Computed values

According to DFT (PBEsol), Pb at the As position in lautite (AsCuS) (1 of 16 replaced) has a substitution energy of 0.19 eV.